Simulation summary

crystal	symmetry	system	functional	result
spinel In2MnO4	-	+1.5% equibiaxial strain in (001)	PET-OMat-S (machine-learned potential)	energy relative to the unstrained cell 2.790 meV/atom; mean in-plane stress, positive in tension 2.163 GPa
monoclinic Zn3Ni3Ge2	#6	+0.5% equibiaxial strain in (001)	PET-OMat-S (machine-learned potential)	energy relative to the unstrained cell 0.317 meV/atom; mean in-plane stress, positive in tension 0.785 GPa
rhombohedral ordered Ga0.5Al0.5P	#160	-1.5% equibiaxial strain in (11-20)	GFN1-xTB (tight binding)	energy relative to the unstrained cell 4.372 meV/atom; mean in-plane stress, positive in tension -2.188 GPa
monoclinic Zn3STe2	#8	-3% equibiaxial strain in (010)	DFT (PBE)	energy relative to the unstrained cell 15.89 meV/atom; mean in-plane stress, positive in tension -3.126 GPa
orthorhombic ordered W0.5Mo0.5	#65	+2% equibiaxial strain in (100)	PET-OMat-S (machine-learned potential)	energy relative to the unstrained cell 19.69 meV/atom; mean in-plane stress, positive in tension 9.578 GPa
kesterite copper zinc germanium selenide	-	-1% strain applied along the [110] axis	DFT (PBEsol)	energy relative to the unstrained cell 0.562 meV/atom; uniaxial stress, positive in tension -0.807 GPa
Sn2TiS3Se3	-	two-dimensional structure, uniaxial ε = +1% along the shortest lattice translation	r2SCAN meta-GGA	energy relative to the unstrained cell 0.656 meV/atom; uniaxial stress, positive in tension 0.589 N/m
PdNiGe2	Pmn21	+0.5% uniaxial strain along [100]	PET-MAD-S 1.6 (machine-learned potential)	energy relative to the unstrained cell 0.079 meV/atom; uniaxial stress, positive in tension 0.345 GPa